* Tl12Sb4Te3S9 (R3): HSE06+D3 enthalpy of formation -0.32 eV atom⁻¹
* (110)-oriented Ca2Pt surface (Pnnm): PBE E_vac − E_F 2.70 eV
* TiRe4OsN2 (P-6m2): PBEsol magnetic moment per atom 0.00 μB/atom
* GaN grown in a hydrogen ambient (10^0 bar, 1180 °C, anion share 1) with Mg at a doping level of 10^15.2 cm⁻³ and given a post-growth anneal at 900 °C: VASP (PBEsol with hybrid band edges) (remark: hydrogen from H2 or its compound with the anion, whichever gives it the lower chemical potential) acceptor ionization energy 0.529 eV